Simulation summary

LAK on r2SCAN geometries gives an In atom (bonded to 5 O; 3.37 Å from the defect) at an O vacancy (charge +2; the missing O was bonded to 1 In, 1 Ga and 1 Zn; nearest metals Ga at 2.2 Å, In at 2.3 Å, Zn at 2.3 Å, Zn at 2.7 Å and Zn at 3.2 Å) in amorphous InGaZnO$_{4}$ generated with a cooling rate of 3 K/ps (remark: such values missed their lab check, which had only other elements; a learned potential made the glass) a quadrupole coupling C_Q of ¹¹⁵In of -187 MHz.
DFT (r2SCAN) predicts that an In atom (bonded to 5 O; 3.95 Å from the defect) at an O vacancy holding one H (charge +1; as H on metal; the missing O was bonded to 3 In and 1 Zn; nearest metals Zn at 1.6 Å, In at 2.1 Å, In at 2.6 Å, Zn at 3.0 Å and In at 3.0 Å) in amorphous In-Ga-Zn-O (In:Ga:Zn = 5:1:3) (remark: such values missed their lab check, which had only other elements; a learned potential made the glass) has a quadrupole coupling C_Q of ¹¹⁵In of 218 MHz and a field-gradient asymmetry η of 0.83.
DFT (r2SCAN) gives an In atom (bonded to 6 O at 2.12 to 2.33 Å) in amorphous In-Ga-Zn oxide (In:Ga:Zn = 4:1:1) (defect-free, quenched sample 3) (remark: such values missed their lab check, which had only other elements; a learned potential made the glass) a quadrupole coupling C_Q of ¹¹⁵In of 118 MHz and a field-gradient asymmetry η of 0.64.
HSE06 on r2SCAN geometries predicts that an In atom (bonded to 6 O; 3.69 Å from the defect) at an O vacancy holding two H (charge 0; as two H on metals; the missing O was bonded to 2 In and 2 Zn; nearest metals Zn at 1.9 Å, In at 2.2 Å, Zn at 2.5 Å, In at 2.5 Å and Zn at 3.0 Å) in amorphous In-Ga-Zn oxide (In:Ga:Zn = 3:1:1) (remark: such values missed their lab check, which had only other elements; a learned potential made the glass) has a quadrupole coupling C_Q of ¹¹⁵In of -139 MHz.